## CH2CHC* → CHCHC* + H* on Co/Si-terminated CoSi(100)
rev-vdW-DF2 results
remark: not checked against measurements
surface reaction energy ΔE, each adsorbate in its own cell: 0.28 eV